## diffusion of the interstitial N along the coincidence interface of tetragonal MoSi2(110) with Ti(0001), 4:9 coincidence cell, rotation angle 0.1°, Ti strained by 2.8% and 2.5%
r2SCAN meta-GGA results
remark: this method missed its lab check; an idealized interface; the defect probably lies lower away from the interface
E_segr vs the same defect in bulk MoSi2 (<0 = bound): -5.73 eV